With r2SCAN ΔSCF on r2SCAN+rVV10 geometries, we obtain for a surface Rh atom (bonded to 9 Rh, and to C of the adsorbate; 0.1 Å above the adsorbate-free surface's top heavy atom; one of 5 alike) beside intact adsorbed dicobalt hexacarbonyl tert-butylacetylene on bare Rh(111) (coverage 1.01 per nm²) (remark: its lab check passed, but had no case like this; partly dissociated, with a bond stretched by over 18%; at best metastable, as a reacted form is lower) a Rh 3d5/2 core-level binding energy (CLBE, Fermi-level reference, aligned to one measured peak) of 307.24 eV, a Rh 3d5/2 binding energy shift relative to the substrate peak of 0.02 eV, an initial-state contribution to the Rh 3d5/2 core-level shift relative to the substrate peak of -0.26 eV and a final-state contribution to the Rh 3d5/2 core-level shift relative to the substrate peak of 0.28 eV.